At the DFT-r2SCAN level, ScHfSn in P4/nmm shows a r.m.s. velocity on the Fermi surface of 3.75 10⁵ m/s, a plasma frequency ωp along a of 3.26 eV, a plasma frequency ωp along b of 3.26 eV and a plasma energy along the c direction of 1.62 eV.

According to DFT-r2SCAN, Pd4GaSn in Pmn21 has a r.m.s. velocity on the Fermi surface of 6.21 10⁵ m/s, a plasma frequency ωp along a of 4.59 eV, a plasma frequency ωp along b of 3.39 eV and a plasma energy along the c direction of 3.27 eV.

According to DFT-r2SCAN, Pd2AsTe in P-6m2 has a r.m.s. velocity on the Fermi surface of 7.14 10⁵ m/s, a plasma frequency ωp along a of 5.65 eV, a plasma frequency ωp along b of 5.65 eV and a plasma energy along the c direction of 6.23 eV.

According to DFT-r2SCAN, Pt5ZnP in P4/mmm has a r.m.s. velocity on the Fermi surface of 5.13 10⁵ m/s, a plasma frequency ωp along a of 4.35 eV, a plasma frequency ωp along b of 4.35 eV and a plasma energy along the c direction of 4.24 eV.

At the DFT-r2SCAN level, ZrGe2 (zirconium digermanide) in Cmcm shows a r.m.s. velocity on the Fermi surface of 5.80 10⁵ m/s, a plasma frequency ωp along a of 4.00 eV, a plasma frequency ωp along b of 2.16 eV and a plasma energy along the c direction of 4.08 eV.

According to DFT-r2SCAN, BiGe4Te5 in R-3m has a r.m.s. velocity on the Fermi surface of 7.57 10⁵ m/s.

At the DFT-r2SCAN level, Ti3AlC4 in Pm-3m shows a r.m.s. velocity on the Fermi surface of 4.81 10⁵ m/s, a plasma frequency ωp along a of 4.58 eV, a plasma frequency ωp along b of 4.58 eV and a plasma energy along the c direction of 4.58 eV.

According to DFT-r2SCAN, MgV4W5 in P4/mmm has a r.m.s. velocity on the Fermi surface of 3.84 10⁵ m/s, a plasma frequency ωp along a of 5.31 eV, a plasma frequency ωp along b of 5.31 eV and a plasma energy along the c direction of 2.57 eV.

At the DFT-r2SCAN level, distorted 1T-niobium ditelluride shows a r.m.s. velocity on the Fermi surface of 3.61 10⁵ m/s and a mean in-plane plasma energy ħω_p from r²SCAN of 2.47 eV.

At the DFT-r2SCAN level, TiMo2C2 in C2/c shows a r.m.s. velocity on the Fermi surface of 3.83 10⁵ m/s, a plasma frequency ωp along a of 3.55 eV, a plasma frequency ωp along b of 3.52 eV and a plasma energy along the c direction of 3.79 eV.

At the DFT-r2SCAN level, Ni3Si (trinickel silicide) in Pm-3m shows a r.m.s. velocity on the Fermi surface of 1.66 10⁵ m/s, a plasma frequency ωp along a of 1.96 eV, a plasma frequency ωp along b of 1.96 eV and a plasma energy along the c direction of 1.96 eV.

At the DFT-r2SCAN level, ScTe (scandium monotelluride) in Fm-3m shows a r.m.s. velocity on the Fermi surface of 5.84 10⁵ m/s, a plasma frequency ωp along a of 5.11 eV, a plasma frequency ωp along b of 5.11 eV and a plasma energy along the c direction of 5.11 eV.